First-principles data

formula & space group & system & functional & remark & result \\
\hline
orthorhombic PdSi$_{3}$TiZr & Amm2 & - & r2SCAN & - & near-Fermi-level density of states (DOS, window half-width ≈ 0.2 eV) 0.645 states/eV per atom \\
monoclinic HfSi$_{2}$Ti & P2$_{1}$/m & -2.4% strain along [100], no Poisson relaxation & PBE & - & near-Fermi-level density of states (DOS, window half-width ≈ 0.2 eV) 0.266 states/eV per atom; elastic strain energy 9.543 meV/atom; stress along the uniaxial loading direction (positive for tension) -7.948 GPa \\
hexagonal Sn$_{3}$Zn & P6$_{3}$/mmc & - & r2SCAN & - & near-Fermi-level density of states (DOS, window half-width ≈ 0.2 eV) 0.451 states/eV per atom \\
cubic AlMoRu$_{2}$ & Fm$\bar{3}$m & at 3 gigapascals & PBEsol & - & near-Fermi-level density of states (DOS, window half-width ≈ 0.2 eV) 0.880 states/eV per atom; average band velocity magnitude at E$_{F}$ 2.563 10⁵ m/s \\
SrCuO2 & Cmcm & -0.5% biaxial strain in the (001) plane & PBE & - & near-Fermi-level density of states (DOS, window half-width ≈ 0.2 eV) 0.176 states/eV per atom; elastic strain energy 0.509 meV/atom \\
epsilon-Fe & - & - & PW91 & doubtful & near-Fermi-level density of states (DOS, window half-width ≈ 0.2 eV) 1.288 states/eV per atom; average band velocity magnitude at E$_{F}$ 3.547 10⁵ m/s \\
trigonal Pt$_{3}$SSe$_{5}$ & P3m1 & +2% biaxial strain in (0001), no Poisson relaxation & optB88-vdW & - & near-Fermi-level density of states (DOS, window half-width ≈ 0.2 eV) 0.209 states/eV per atom \\
cubic H$_{2}$Tb & - & - & LDA (VWN) & not the ground state; doubtful: the cells may differ in a second way, such as a distortion that only some of them made, so their differences needn't come from the stated change & near-Fermi-level density of states (DOS, window half-width ≈ 0.2 eV) 3.850 states/eV per atom \\
orthorhombic CaO$_{6}$SrTa$_{2}$ & Amm2 & - & PBE & - & near-Fermi-level density of states (DOS, window half-width ≈ 0.2 eV) 0.251 states/eV per atom \\
WMoN2 & P63/mmc & - & PBE & - & near-Fermi-level density of states (DOS, window half-width ≈ 0.2 eV) 0.360 states/eV per atom; G$_{Hill}$ 204.0 GPa; E$_{Hill}$ 516.3 GPa; elastic stiffness c11 608.6 GPa; elastic stiffness c12 236.8 GPa; elastic stiffness c13 216.7 GPa \\
cubic CCo$_{3}$Hg & Pm$\bar{3}$m & - & PBE & - & near-Fermi-level density of states (DOS, window half-width ≈ 0.2 eV) 1.069 states/eV per atom; near-E$_{F}$ spin polarization -53.12 %; G$_{Hill}$ 92.81 GPa; E$_{Hill}$ 242.9 GPa; elastic stiffness c11 355.0 GPa; elastic stiffness c12 139.5 GPa \\
orthorhombic PdPtSi$_{2}$ & Pmc2$_{1}$ & - & PBEsol & - & near-Fermi-level density of states (DOS, window half-width ≈ 0.2 eV) 0.259 states/eV per atom \\